DFT results

- trigonal NaCaScBr6 (P-31c, no. 163): r²SCAN+rVV10 mean Bader charge (Na) 0.88 e, mean Bader charge (Ca) 1.56 e, mean Bader charge (Sc) 1.94 e, mean Bader charge (Br) -0.73 e
- Cs2CuAmCl6 (Fm-3m): r²SCAN+rVV10 mean Bader charge (Cs) 0.87 e, mean Bader charge (Cu) 0.83 e, mean Bader charge (Am) 1.86 e, mean Bader charge (Cl) -0.74 e